First-principles data

According to r²SCAN+rVV10, TiN (100) surface, bare before adsorption, with 8.4 × 10¹⁴ F atoms/cm² adsorbed (cell area 0.71 nm²) (remark: from a provisional projection) has an ICOHP_avg,before of retained Ti–N back bonds for surface Ti that ends up bonded to 1 added F of -3.52 eV and a mean ICOHP of the intact Ti–N back bonds after modification, for surface Ti bonded to 1 added F of -2.92 eV.
At the dielectric-dependent range-separated hybrid r²SCAN level, (Re_MoV_Se) pair in suspended monolayer 2H-MoSe₂ shows an equilibrium charge state at midgap of 0.00 e, a highest stable charge state of 1 e and a lowest stable charge state of -1 e.
At the B2GP-PLYP-D3(BJ)//ωB97X-D3(BJ) level, the dipolar dissociation (DD) channel e⁻ + TiCl(NH₃) → Cl⁻ + [Ti(NH₃)]⁺ + e⁻ (gas phase) (remark: not checked against measurements; a ground state's spin is unsure) shows a 0 K thermochemical limit for the reaction of 6.55 eV.
According to r²SCAN+rVV10//rev-vdW-DF2, N₂_ad → 2 N_ad on Mo(110) with a preadsorbed O layer of 10.7 atoms nm⁻² (A = 1.12 nm²) (remark: not checked against measurements; the layer rearranges into a higher form than its reference, and a lower one may exist; the layer has a lower arrangement that the search missed) has a reaction energy E_rxn, non-interacting separate adsorbates of -2.74 eV.
According to ωB97X-D3(BJ), the product complex of the gas-phase protolysis Ni(CH2CHCH2)Cp + HCl → Ni(CH2CHCH2)Cl + CpH (2S+1 = 1) has a nickel–carbon distance for the bond that the reaction cleaves of 2.16 Å, a MBO(Ni–C) for the bond broken during the reaction of 0.80, a hydrogen–chlorine distance for the bond that the reaction cleaves of 4.95 Å, a MBO(H–Cl) for the bond broken during the reaction of 0.00, a nickel–chlorine distance for the bond that the reaction forms of 2.18 Å and a Mayer bond order (MBO) of the Ni–Cl bond created during the reaction of 0.80.
At the r²SCAN+rVV10 level, tetragonal P42/nmc Hf₀.₅Zr₀.₅O₂ with Ge substituting 6.25% of the cations (in-plane cell vectors of the polar phase's (111) plane scaled by +1% biaxial strain, own orientation of lowest energy, one special quasi-random Hf₁₅Zr₁₅Ge₂O₆₄ cell) (remark: the tetragonal cell is distorted, and is tetragonal only on average) shows an average AIM (Bader) charge of Ge of 2.49 e, an average AIM (Bader) charge of Hf of 2.73 e, an average AIM (Bader) charge of Zr of 2.70 e and an average AIM (Bader) charge of O of -1.35 e.
At the DD-r²SCAN level, Nb on the Si site in low quartz (SiO₂) (total magnetic moment 2 μB for q = -1 and 1 μB for q = -2) shows an E(2−/1−) - E_VBM of 9.51 eV and an E_CBM - E(2−/1−) of 1.07 eV.
According to PBEsol with spin–orbit coupling + Boltzmann transport, P-3m1 Pt2Al3(01-12) with 15.9 O atoms per nm², deposited at random and annealed (mean of 2 realizations, slab cross-section 151 Å²) (remark: the same calculation in r2SCAN missed its lab check on pure metals) has a diffusivity of surface scattering, 1 - p (0 if perfectly specular) of 0.871, a one surface's contribution to (ρ − ρ0)d in a thick film, averaged over all current directions of 25.99 μΩ cm nm, a Δρ·d per surface, thick-film limit, I ∥ [21̄1̄0] of 21.06 μΩ cm nm and a Δρ·d per surface, thick-film limit, I ∥ [011̄1̄] of 30.92 μΩ cm nm.
At the transition-state theory on rev-vdW-DF2//r²SCAN+rVV10 level, tricarbonyl(trimethylenemethane)ruthenium adsorbed on (0001) face of ruthenium with atomic oxygen adsorbed in one of every four hcp hollows (2×2 periodicity) (in-plane cell area 1.01 nm², pressure of the gas 10 Pa) (remark: not checked against measurements) shows a log10 of the equilibrium site occupancy (fraction of sites) by the intact molecule at 250 °C, neglecting reactions of 0.0.
According to harmonic transition-state theory on RPBE//rev-vdW-DF2, the reaction Al(CH3CH(CH2)CH3)I* → Al(CH3CH(CH2)CH3)* + I* on Al-terminated θ-CuAl2(001) has a decadic logarithm of the forward rate coefficient in s⁻¹ at 200 °C of 10.2, a decadic logarithm of the forward rate coefficient in s⁻¹ at 300 °C of 10.7, a decadic logarithm of the forward rate coefficient in s⁻¹ at 400 °C of 11.0 and a lg(k_rev/s⁻¹) at 300 °C, site-normalised, unit coverages of 11.6.
According to r²SCAN ΔSCF, an added O atom (bonded to 2 Hf at 2.02 to 2.10 Å and 1 Ti at 2.07 Å; 2.1 Å into the monoclinic HfO2(010) from the electrode's outer plane) at interstitial O (2.1 Å into the monoclinic HfO2(010) from the electrode's outer plane) in a stack of monoclinic HfO2(010) between TiN(001) electrodes (remark: atoms' shifts narrowly missed their lab check; one small model of the interface; the stack has a lower, rebuilt form; includes a wider rearrangement of the stack; atoms move off their sites; the oxide's binding energies are probably too high) has an O 1s BE (vs. EF, calibrated to one measured line) of 530.57 eV.
At the optB88-vdW//rev-vdW-DF2 level, the reaction Ti(N(CH3)2)* → Ti(CH3NCH2)* + H* on Si-terminated C54-TiSi2(111) (remark: the same calculation in rev-vdW-DF2 missed its lab check; the barrier may be too low, as DFT didn't follow the whole path) shows an activation energy from the adsorbed reactant of 1.12 eV.
According to DFT-PBEsol, Pca2₁ HfO₂ with 25% Ce on the cation sites (unstressed, disorder represented by a single Hf₂₄Ce₈O₆₄ quasirandom cell) (remark: not checked against measurements) has a mean high-frequency relative permittivity of 5.83.
At the LAK on r²SCAN geometries level, an In atom (neighbours O at 2.09, 2.13, 2.13, 2.14 and 2.18 Å; nearest metal Zn at 3.02 Å; 2.79 Å from the defect) at interstitial H (charge 0; as H on metal; nearest metals Zn at 1.7 Å, In at 2.0 Å, Zn at 2.7 Å, In at 2.8 Å and Zn at 3.2 Å) in amorphous indium gallium zinc oxide with an atomic ratio of In:Ga:Zn = 1:1:4 (remark: a learned potential made the glass; the structure isn't a minimum in HSE06; this form is never the stable one in HSE06) shows an atomic s spin population ρs in the PAW sphere of -0.002 electrons, a p spin population ρp inside the atom's PAW sphere of -0.002 electrons and a d-projected spin population within the atomic PAW sphere of 0.000 electrons.
According to r²SCAN+rVV10, restructured clean β-Si₃N₄(0001) after N-to-F exchange of 2.7 N nm⁻² at 3 F per N removed (cell area 1.50 nm²) (remark: a rebuilt layer, which a real surface needn't reach; this coverage is unstable against its neighbours, or a lower structure was missed) has a broken back-bond count per simulation cell of 2.
According to RPBE//rev-vdW-DF2, the surface reaction CH₂C_ads → CH₂_ads + C_ads over Pt(111) (remark: not checked against measurements) has a reaction energy E_rxn, non-interacting separate adsorbates of 0.72 eV.
At the r²SCAN on r²SCAN+rVV10 geometries level, a surface Ni atom (bonded to 4 Si, and to C of the adsorbate; 0.3 Å above the adsorbate-free surface's top heavy atom; one of 2 alike) beside intact adsorbed W(CO)6 on bare NiSi(010), in the setting Pnma, whose b is the shortest axis (coverage 0.89 per nm²) (remark: the thin slab distorts; the surface is metastable, as it has a lower form; a bond of the surface opens) shows a Ni Bader charge (ground state) of -0.18 e, a Bader atomic charge q(Ni) in the core-hole final state, hole charge counted of 0.11 e and a peak-to-peak variation of the initial-state nickel 2p3/2 shift among like atoms of 0.32 eV.
According to B2GP-PLYP-D3(BJ)//ωB97X-D3(BJ), the gas-phase dissociative ionization e⁻ + TiMe4 → TiMe3 + CH3⁺ + 2 e⁻ (remark: not checked against measurements) has a 0 K thermochemical limit for the reaction of 12.50 eV.
At the DFT (LDA) level, TiO₂:Sc (rutile, 2 Sc_Ti + 1 V_O in 8 f.u.) (most stable configuration found, (110)-oriented film, -2% in-plane biaxial strain, Imm2 symmetry, axes of the ideal rutile cell (a ≤ b)) (remark: the same calculation in r2SCAN+rVV10 missed its lab check; for one orientation of the dopants; r2SCAN+rVV10 missed a lab check of how strain shifts anatase's soft mode; undoped rutile TiO2 comes out much too soft) shows a polar soft-mode frequency ωSM along a of 271 cm⁻¹, a polar soft-mode frequency ωSM along b of 271 cm⁻¹, a c-axis soft-mode frequency of 274 cm⁻¹, an a-axis soft-mode contribution normalized to the a-axis ionic dielectric constant of 0.24, a soft-mode fraction of the ionic dielectric constant along b of 0.24 and a ratio of the soft-mode dielectric strength to the ionic permittivity along c of 0.11.
At the HSE06-D3(BJ)//r²SCAN+rVV10 level, the reaction Hf(NMe2)4 → Hf(NMe2)3* + NMe2* (Hf(NMe2)4 = tetrakis(dimethylamido)hafnium) on amorphous MoO₃ with 4.1 OH/nm² (model of the native oxide on Mo) (supercell area of 1.46 nm²) (remark: r2SCAN+rVV10 missed its lab check on barriers; an electron probably moves on adsorption; from a constrained structure, not a true saddle; one patch of a glass that a learned potential made) shows an activation energy from the adsorbed state of 1.35 eV.
At the DFT (r2SCAN) level, a Ga atom (bonded to 5 O; 3.78 Å from the defect) at interstitial H (charge +1; as a hydroxyl; nearest metals Ga at 2.4 Å, In at 2.6 Å, Zn at 2.8 Å, Ga at 3.2 Å and Zn at 3.3 Å) in low-density amorphous structure of InGaZnO₄ at 4.75 grams per cubic centimetre (remark: such values missed their lab check; a learned potential made the glass) shows a quadrupole interaction constant C_Q of the ⁷¹Ga nucleus of -7.0 MHz and a quadrupole asymmetry parameter η of 0.77.
According to rev-vdW-DF2//r²SCAN+rVV10, HfCl4 adsorbed on a full inhibitor layer of trichloro(propyl)silane (bound by Si(nPr)Cl3 → SiC3H7Cl2* + Cl*; 2.0 per nm²), less one molecule per cell, on clean (111) surface of copper (supercell area of 1.48 nm²) (remark: not checked against measurements) has an E_ads of the molecule (negative = bound) of -1.10 eV.
At the PBE0-D3(BJ)//ωB97X-D3(BJ) level, gaseous CI3 (name: triiodomethyl radical) (remark: not checked against measurements) shows an ionisation energy (vertical) of 7.49 eV, a vertical EA of 1.25 eV, an electron affinity E(optimized neutral) − E(optimized anion) of 2.32 eV and a VDE of the anion of 3.04 eV.
At the DFT-PBEsol level, La-doped wurtzite GaN with La on 8.33% of cation sites ((0001) film, εxx = εyy = +2%, single SQS cell (Ga₄₄La₄N₄₈)) (remark: not checked against measurements) shows a lattice parameter a of 3.318 Å and a cell length c of 5.189 Å.